PET-OMat-S (machine-learned potential) gives LiYHfZr [P3m1] a formation energy from the elements of 0.17 eV/atom.
PET-OMat-S (machine-learned potential) gives the (110) surface of NbAs2 [I4/mmm] (12.0 Å film) a surface formation energy of 0.72 J/m².
HSE06 predicts that the (11-20) surface of ordered Cd0.2Hg0.2Zn0.6S [R3m] (7.8 Å film) has a VBM depth below vacuum of 6.61 eV.
optB88-vdW predicts that a neutral Hf vacancy in HfZrTiN3 [P3m1] (24-atom cell) has a density of states within about 0.4 eV of the Fermi energy of 0.321 states/eV per atom.